Computed values

According to MACE-MPA-0 (machine-learned potential), orthorhombic GdYC4 [Cmmm, no. 65] has an energy relative to the composition-weighted average of YC2 and GdC2 in their I4/mmm forms of 3.461 meV/atom.